r²SCAN gives Ni substituting for Al at the Σ3 (112)[1-10] symmetric tilt grain boundary in CsCl-type IrAl (substituting on the most compressed Al site, one solute atom per 0.88 nm²) (remark: not checked against measurements) a segregation energy relative to a substitutional site in bulk IrAl (negative = favorable segregation) of 0.26 eV.